Simulation summary

Li4NF [I41/a], neutral F vacancy, 24-atom cell, from the pure elements | PBEsol | formation energy 6.20 eV
Al2GaAs3 [I-4m2] | PBEsol | lattice constant a 4.026 Å | lattice constant c 17.02 Å | density 4.195 g/cm³ | mean distance to the nearest neighbour 2.460 Å | shortest distance between two atoms 2.458 Å
fluorite-type LuH2 [Fm-3m], (111) surface, 5.8 Å film | PBE | surface energy 0.89 J/m²
Pb2SnSSe2 [P3m1] | PBE (remark: without LO-TO splitting) | highest zone-center phonon frequency 190 cm⁻¹
SrAg2AlSb [I4mm], Ba(Sr), 1 in every 5 substituted | LDA | substitution energy 0.07 eV
BaCeO3 [Pnma], (001) surface, 12.4 Å film | PBEsol | surface energy 0.87 J/m²
ordered GeSe0.5S0.5 [Pm] | LDA (remark: doubtful: it includes the strain energy of another functional's geometry) | energy of mixing from GeS and GeSe in the R3m structure 7.055 meV/atom
HfSnSi2O8 [Cmm2] | PBE | lattice constant a 6.383 Å | lattice constant b 6.434 Å | lattice constant c 5.989 Å
AgAl4 [P-6m2], Pb substituting for Ag, 16.7% Pb | PBEsol | lattice constant a 2.854 Å | lattice constant c 24.19 Å | mean distance from the doped site to its 12 nearest neighbours 3.181 Å | change in volume per atom 4.503 %
CsCl-type HfCo, (110)-oriented surface, slab thickness = 11.0 Å | PBEsol (remark: not the ground state) | mean distance to the nearest neighbour 2.613 Å | distance between the film's outermost nuclei 8.843 Å | shortest distance between two atoms 2.502 Å
BaZrAl4Si4 [P2/m] | MACE-MPA-0 (machine-learned potential) | formation energy -0.20 eV per atom
Hf3S2Se2Te2, As substituting for Te in a sheet, 1 in 6 | r²SCAN (remark: doubtful) | work function 5.64 eV
Sn8SSe5Te2 [Pm] | rev-vdW-DF2 | mean electron effective mass 0.21 electron masses
La6GaAs [P4/mmm] | PBE | lattice constant a 4.903 Å | lattice constant c 9.809 Å | density 6.888 g/cm³ | mean distance to the nearest neighbour 3.446 Å | mean distance from Ga to its 12 nearest neighbours 3.486 Å
InGaSSe [R3m], 2D form, 2-layer | PBE+D3(BJ) | cleavage energy 0.30 J/m²
ordered Hf0.5Ti0.5O2 [P2_1], neutral V(O) (site 4 of 4), 24-atom supercell, elemental reference states | MACE-MPA-0 (machine-learned potential) | formation energy 4.47 eV
Ti5C2N3 [C2/m], (100)-oriented surface, slab thickness = 13.4 Å | optB88-vdW (remark: doubtful: it includes the strain energy of another functional's geometry) | surface energy 2.18 J/m²
Sb2TaNbS8, 2D form | HSE06 | calculated band gap 0.00 eV
Mg2CdZnO4 [P4/mmm] | HSEsol | calculated widest gap near the Fermi level 1.736 eV | calculated gap between filled and empty levels 1.736 eV
SiO2 [C2], neutral Cu(i), O-rich environment, 36 atoms per supercell | r²SCAN | formation energy 3.70 eV
PbGa2GeTe2 [C2/m], 2D form, number of layers: 1 | r2SCAN+D3(BJ) | electron affinity 4.32 eV
HfZrGe2O8 [I-4], neutral V(O) (site 1 of 2), 24-atom supercell, elemental reference states | PBEsol | formation energy 4.09 eV
TaW [Cmmm], (100) surface, 11.2 Å film | PBEsol | density of states within about 0.2 eV of the Fermi level 1.095 states/eV per atom
GaS, 2D form | HSE06@PBE | calculated band gap 3.26 eV